Within r2SCAN meta-GGA, interstitial B at the metastable form of the coincidence interface of Si-terminated NiSi2(111) with N-terminated TiN(111) (solute at its lowest-energy site, one per 0.88 nm², with TiN strained -2.8% and -2.8% to fit a 7:12 surface-cell match at 10.9° rotation) (remark: an idealized interface, with no sites tried inside the TiN; the clean interface may be only metastable) is found to have a shortest B-N distance from the solute of 1.46 Å, a shortest B-Ni distance from the solute of 1.98 Å, a Bader charge of the B solute of 1.38 e and a Voronoi volume of the B solute of 8.6 Å³.